First-principles data

formula  space group  system  method  remark  result  observed
In4NPAs2  No. 156  -  r2SCAN  -  a-axis length 4.088 Å; unit cell dimension c 13.47 Å; density 5.572 g/cm³; mean nearest-neighbour distance 2.439 Å; minimum first-shell distance around P 2.526 Å; largest P–ligand distance in the first coordination shell 2.554 Å  -
CdSc2SnO6 (cadmium scandium tin oxide)  No. 146  under uniaxial strain of -1% in the [0001] direction  PET-OMat-S (machine-learned potential)  -  atomic volume 12.7 Å³ per atom  -
Na2ScSbS4  No. 10  -  rMS-RPBEl  doubtful  hole conductivity effective mass (directional harmonic mean) 0.461 m₀  -
B1 yttrium nitride  -  -  GW (G0W0 from r2SCAN)  -  calculated energy band gap 0.81 eV  band gap 1.5 eV
Mg2BeZn2Te5  I-4m2  -2.4% uniaxial strain along [110]  MS0  -  atomic volume 29.0 Å³ per atom  -
HfTiZr4Si4 (hafnium titanium zirconium silicide)  No. 83  -  PBEsol  -  bulk elastic modulus 146 GPa  -
SrCu3Si4O12  No. 204  -  B3PW91  -  maximum spin magnetic moment on a single atom 0.713 Bohr magnetons  -
HfRu4Zn2Ge (hafnium ruthenium zinc germanide)  No. 123  -  vdW-DF2  -  atomic volume 15.8 Å³ per atom  -
Nb4Ga3 intermetallic  No. 191  -  r2SCAN  -  formation enthalpy -0.31 eV per atom  -
Mo2Zn2C  P63/mmc  -  BEEF-vdW  -  atomic volume 15.0 Å³ per atom  -
W2Mo2SSe7  No. 156  +1.5% (0001) biaxial strain  GFN1-xTB (tight binding)  doubtful: it relaxed to a cell whose proportions differ from the given one's by over 8%  average electron effective mass 0.91 m₀  -
KYCoCl6 (potassium yttrium cobalt chloride)  No. 149  -  PBEsol+SOC  -  maximum spin magnetic moment on a single atom 2.465 Bohr magnetons; highest atom-resolved orbital moment mL in absolute value 1.025 Bohr magnetons  -